| formula | symmetry | theory | elastic constant C11 [GPa] | elastic constant C12 [GPa] | elastic constant C13 [GPa] | elastic constant C22 [GPa] | elastic constant C23 [GPa] | elastic constant C33 [GPa] |
|---|---|---|---|---|---|---|---|---|
| orthorhombic SrNiPdGa5 | Imm2 | r²SCAN | 138 | 60.0 | 30.1 | 144 | 55.8 | 135 |